Computed values

- TiIr₂Al₃ [Pmc2₁]: DFT (r2SCAN) average interband contribution to Im(ε) in the 800–2500 nm range 27